compound & space group & case & functional & result \\
\hline
C17H22B10 & P-1 & at 2 GPa & HSE06+D3 & distance from B to its farthest first-shell neighbor 1.183 Å; relative volume change -11.46 % \\
FeB & Cmcm & +0.5% uniaxial strain along [010] & PBEsol & distance from B to its farthest first-shell neighbor 1.817 Å; mean ε_trans -0.146 % \\
In4GaB2P7 & Imm2 & +1% biaxial strain in the (010) plane & r2SCAN & distance from B to its farthest first-shell neighbor 2.228 Å; out-of-plane strain normal to (010) -0.534 % \\
Sr2CoB2O6 & C2/m & +3% biaxial strain in the (001) plane & PBEsol & distance from B to its farthest first-shell neighbor 1.407 Å; out-of-plane strain normal to (001) -2.812 % \\
Mn3B4 & Immm & +2% biaxial strain in the (010) plane & PBEsol & distance from B to its farthest first-shell neighbor 1.756 Å; out-of-plane strain normal to (010) -1.147 % \\
CrWB8 & Pmn2_1 & - & r2SCAN & distance from B to its farthest first-shell neighbor 2.288 Å \\
BaBF5 & Pmn2_1 & +1.5% biaxial strain in the (001) plane & HSE06 & distance from B to its farthest first-shell neighbor 1.417 Å \\
Cu4AlGa2BS8 & C2 & -0.5% biaxial strain in the (001) plane & HSE06 & distance from B to its farthest first-shell neighbor 1.959 Å \\
Al4B2N2As3P & P1 & at 15 GPa & HSE06 & distance from B to its farthest first-shell neighbor 1.524 Å; relative volume change -9.187 % \\
GaB2As2Sb & Imm2 & -0.5% biaxial strain in the (100) plane & r2SCAN & distance from B to its farthest first-shell neighbor 2.292 Å; out-of-plane strain normal to (100) 0.322 % \\
TiB & Pnma & +3% uniaxial strain along [100] & r2SCAN & distance from B to its farthest first-shell neighbor 1.809 Å; mean ε_trans -0.515 % \\
Nb3B4 & Immm & +1% biaxial strain in the (100) plane & r2SCAN & distance from B to its farthest first-shell neighbor 1.836 Å; out-of-plane strain normal to (100) -0.503 % \\